PBE predicts that TiNb3Li4 in Im-3m (remark: doubtful: it includes the strain energy of another functional's geometry) has a ΔE_mix vs. Pm-3m NbLi and Pm-3m TiLi of -13.39 meV/atom.